First-principles data

When monoclinic BaBi2 in P21/m is calculated with BLYP, the N(E) within ~0.2 eV of E_F is 0.220 states/eV per atom.